DFT results

Formula	Space group	Case	Theory	Remark	Result
K2SbAsF10	P1	-	r2SCAN+rVV10	-	self-trapping energy of the hole polaron 1.59 eV; depth of the in-gap state of the self-trapped hole 3.31 eV
Sr2TeF2	I4/mmm	(101) surface	DFT-r2SCAN	perhaps lowered by a distortion	specific surface energy 0.60 J m-2
monoclinic Ca2Al6O11	C2/m, No. 12	-	DFT-r2SCAN	-	r2SCAN-calculated ε_inf 3.06
(N2O)(PF5)7	P3m1	-	r2SCAN+rVV10	-	volume 13.2 Å³/atom